formula  system  method  remark  ⁶⁷Zn NQCC (C_Q) [MHz]
amorphous Ga-Zn-O with Ga:Zn = 1:1  Zn atom (bonded to 5 O at 1.93 to 2.28 Å), pristine structure from quench run 5  r2SCAN with semicore states  such values missed their lab check; a learned potential made the glass  20.8